compound, symmetry, theory, line resistivity at 8 nm linewidth and 300 K (square cross-section) [μΩ cm]
HgTi5B8, "P-6m2, hexagonal", GGA-PBEsol, 17.8
BeMgBN, "P-3m1, trigonal", GGA-PBEsol, 51.1
B2 BeCu, -, GGA-PBEsol, 10.0